Simulation summary

monoclinic Ag2H6As2IBr (space group Pm) by AM05 (remark: doubtful) -> hole effective mass mh* harmonically averaged over directions 1.170 m0
rhombohedral K3Ag3P2 (space group R-3m) by r2SCAN+D4 -> hole effective mass mh* harmonically averaged over directions 0.569 m0